{"formula": "MgV2O6 (magnesium metavanadate)", "sg": "C2/m", "xc": "r2SCAN", "mean nearest-neighbour distance of O [Å]": 1.718}
{"formula": "AuLaO3", "sg": "P2_1/m", "xc": "r2SCAN", "mean nearest-neighbour distance of O [Å]": 2.002}
{"formula": "Ag2N2C2SO", "sg": "Pm", "xc": "rVV10", "mean nearest-neighbour distance of O [Å]": 1.195, "mean nearest-neighbour distance of S [Å]": 1.605}
{"formula": "Ca2S3O3", "sg": "C2", "xc": "r2SCAN", "mean nearest-neighbour distance of O [Å]": 1.653, "mean nearest-neighbour distance of S [Å]": 1.708}
{"formula": "Ag4C2S3O3", "sg": "Pm", "xc": "r2SCAN", "mean nearest-neighbour distance of O [Å]": 1.239, "mean nearest-neighbour distance of S [Å]": 1.792}
{"formula": "Sc4S3O5", "sg": "Cm", "xc": "r2SCAN", "mean nearest-neighbour distance of O [Å]": 1.878, "mean nearest-neighbour distance of S [Å]": 1.996}